Computed values

YRh2B (space group #180)
functional: r2SCAN
cell volume per atom: 15 Å³/atom

CaNiPt (space group #74)
functional: r2SCAN
cell volume per atom: 17 Å³/atom

Mg6Pd2In (space group #71)
functional: r2SCAN
cell volume per atom: 20 Å³/atom

LaAuSnTe3 (space group Cmcm)
functional: r2SCAN+rVV10
cell volume per atom: 31 Å³/atom

C8H24O4P2S (space group #137)
functional: r2SCAN+rVV10
cell volume per atom: 8 Å³/atom

SrLaSe2 (space group P4/mmm)
functional: r2SCAN+rVV10
cell volume per atom: 29 Å³/atom

MnCu7 (space group Fm-3m)
functional: r2SCAN
cell volume per atom: 12 Å³/atom

TlPbSeCl (space group #160)
functional: r2SCAN+rVV10
cell volume per atom: 31 Å³/atom

RbPt3 (space group Pmmn)
functional: r2SCAN
cell volume per atom: 27 Å³/atom

K4ScPu3Te8 (space group #166)
functional: r2SCAN+rVV10
cell volume per atom: 35 Å³/atom

Rb2BaCdBr6 (space group P21/c)
functional: r2SCAN+rVV10
cell volume per atom: 36 Å³/atom

Mg3RhIn (space group C2/m)
functional: r2SCAN
cell volume per atom: 20 Å³/atom